DFT results

monoclinic HfO2, hafnium-site strontium, net magnetization 1 μB (q = +1), 0 μB (q = 0), metastable geometry for q = 0 | DD-r2SCAN (remark: from an extrapolated curve; such values missed their lab check) | Franck–Condon relaxation energy in charge state +1 after a vertical transition from charge state 0: 1.27 eV | Huang–Rhys factor in charge state +1, starting from the geometry of charge state 0: 36
quartz (O2Si) (#154), silicon-site antimony, net magnetization 1 μB (q = 0), 0 μB (q = -1), metastable geometry for q = 0 | HISS (remark: such values missed their lab check) | Franck–Condon relaxation energy in charge state 0 after a vertical transition from charge state -1: 1.49 eV | Huang–Rhys factor in charge state 0, starting from the geometry of charge state -1: 54 | effective vibrational energy ħΩ of the charge 0 state along the 0/-1 configuration coordinate: 22 meV | Franck–Condon relaxation energy in charge state -1 after a vertical transition from charge state 0: 1.70 eV | Huang–Rhys factor in charge state -1, starting from the geometry of charge state 0: 51 | effective vibrational energy ħΩ of the charge -1 state along the 0/-1 configuration coordinate: 28 meV